According to r²SCAN, CaCd₄ (space group No. 71) has an absorption of a small sphere in water (400 to 700 nm) of 17 μm²/μm³ and an absorption of a small sphere in water (700 to 1350 nm) of 4.1 μm²/μm³. According to r²SCAN, Au₅Sn₇ (space group No. 12) has an absorption of a small sphere in water (400 to 700 nm) of 8.2 μm²/μm³ and an absorption of a small sphere in water (700 to 1350 nm) of 1.8 μm²/μm³. According to r2SCAN+rVV10 shifted to the HSE06 gap, Cs₂SrCaBr₆ (space group No. 225) has an onset of direct absorption at 10 per μm of 6.37 eV, a direct absorption at 589 nm of 0.00 per μm and an efficiency of an ideal solar cell 0.5 μm thick by direct absorption of 0.0 %. At the r²SCAN level, MnRhSi (space group No. 62) shows a net moment of 1.28 μB/atom. According to r²SCAN, Co₃Ni₈ (space group No. 12) has a bulk modulus of 221 GPa. According to r²SCAN, Ni2CuGa (space group P4/mmm) (remark: metallic, and in good metals electrons carry most of the heat) has a bulk over shear modulus of 2.32, a longitudinal sound speed of 5.70 km/s, a transverse sound speed of 2.98 km/s, a mean sound speed of 3.33 km/s, a Debye temperature of 442 K and a minimum lattice thermal conductivity of 1.3 W/(m K). At the r²SCAN level, Y₈Pt₃Se₄S (space group No. 166) shows an energy of formation of -1.77 eV/atom. At the r2SCAN+rVV10 level, Sr2GeS4 (space group Pnma) shows an energy of formation of -1.63 eV/atom. According to r²SCAN, Hf₄CuSi₄ (space group No. 12) has a resistivity times mean free path along worst axis of 24.6 ×10⁻¹⁶ Ω m². According to r²SCAN, Ba₃Gd₂O₅Br₂ (space group No. 139) has a field gradient Vzz (Gd) of 24.6 ×10²¹ V/m², a field gradient's asymmetry (Gd) of 0.00, a quadrupole coupling size (Gd) of 754 MHz, a highest NQR line (Gd) of 377 MHz, a field gradient Vzz (Br) of 2.62 ×10²¹ V/m² and a field gradient's asymmetry (Br) of 0.00. At the r²SCAN level, V₂CrFe (space group No. 123) shows a site moments (V) of -1.41 μB, a site moments (Cr) of 1.71 μB and a site moments (Fe) of 2.29 μB. According to r2SCAN+SOC, ScFe₃B₂ (space group No. 191) has a spin magnetisation of 0.84 T. According to r²SCAN, Sc₄PtGa₃ (space group No. 25) has a unscreened plasma energy of free electrons of 3.10 eV, a least unscreened plasma energy over polarisations of 1.64 eV, a lowest plasmon of 13.94 eV, a plasmonic quality −ε1/ε2 at 633 nm of 0.30, a sunlight absorbed by an opaque piece of 43 % and a daylight through a 10 nm film of 34 %. At the r2SCAN+rVV10 level, BaCoP (space group No. 129) shows a mean Bader basin volume (Ba) of 38.1 Å³, a mean Bader basin volume (Co) of 11.8 Å³ and a mean Bader basin volume (P) of 23.4 Å³. At the r²SCAN level, AgZnAl₂ (space group No. 160) shows an energy of formation of -0.01 eV/atom. At the r²SCAN level, Ir₂InSi (space group No. 10) shows a mean Bader basin volume (Ir) of 19.0 Å³, a mean Bader basin volume (In) of 15.8 Å³ and a mean Bader basin volume (Si) of 7.2 Å³.